Simulation summary

PBEsol predicts that Ge_Al in layered hexagonal AlN (1 out of 16) (remark: doubtful: it includes the strain energy of another functional's geometry) has a substitution energy E_sub of 5.00 eV. PET-OMAD-S (machine-learned potential) predicts that a vanadium-on-tantalum substitution in Ta2NbAl9 (space group #69) (1 out of 6) has a substitution energy E_sub of 0.22 eV. r2SCAN+rVV10 gives In_Hf (site 1 of 2) in Hf2TiVO8 (space group #6) (1 out of 4) (remark: doubtful: it includes the strain energy of another functional's geometry) a substitution energy E_sub of 5.77 eV. PBE+rVV10L predicts that W_Mo in 2H-MoS2 (space group #194) (doped at 1 in 8, biaxially strained by +1.5% in the (0001) plane) (remark: doubtful: it includes the strain energy of another functional's geometry) has a substitution energy E_sub of 0.19 eV. PBE predicts that Ag_Hg (next to 3 Sb) in K2Hg2BiSb (space group #187) (1 out of 8) (remark: doubtful: it includes the strain energy of another functional's geometry) has a substitution energy E_sub of 0.46 eV. r2SCAN+SOC predicts that Sb substituting for Si (6-fold site) in NbReSi (space group P31m) (1 in 9) (remark: doubtful: it includes the strain energy of another functional's geometry) has a substitution energy E_sub of 2.89 eV. PBEsol gives Cd_Au (2-fold site) in Au2P3 (space group #12) (1 out of 12) a substitution energy E_sub of 0.59 eV. PET-OMat-S (machine-learned potential) predicts that Sr_Na (site 1 of 2) in Na3PaF8 (space group #139) (1 out of 6) has a substitution energy E_sub of -2.10 eV. LDA predicts that F_O in Ge2CO2 (space group #119) (ε_biaxial = -0.5%, strain plane (001) in the ordered-cell basis, doping level 1/10) (remark: doubtful: it includes the strain energy of another functional's geometry) has a substitution energy E_sub of 0.73 eV. r2SCAN gives Sn_Ga (3-fold site) in LuCoGa5 (space group #123) (1 out of 20) a substitution energy E_sub of 0.81 eV. r2SCAN gives P_Se (next to 1 Cd and 3 Zn) in CdZnSSe (space group #156) (1 out of 8) (remark: doubtful: it includes the strain energy of another functional's geometry) a substitution energy E_sub of 2.09 eV. PET-OMat-S (machine-learned potential) predicts that Pt substituting for Na in thenardite (Na2SO4) (space group Fddd) (1 in 8) has a substitution energy E_sub of 6.04 eV. PET-MAD-S 1.6 (machine-learned potential) gives Cu_Pd in C15 Laves phase BaPd2 (space group #227) (1 out of 16) a substitution energy E_sub of 0.76 eV. r2SCAN+D3(BJ) predicts that Pb_In in zincblende InN (1 out of 16) (remark: doubtful: it includes the strain energy of another functional's geometry) has a substitution energy E_sub of 1.81 eV. PBEsol predicts that Ti_Hf in Hf2CO (space group #166) (1 out of 14) has a substitution energy E_sub of 0.00 eV. PET-OMat-S (machine-learned potential) predicts that Al_Ni in NiCu2 (space group #225) (1 out of 8) has a substitution energy E_sub of -0.94 eV.